TiWO5 [Cc] / PBE / hole mass (harmonic mean over directions) 3.415 m_e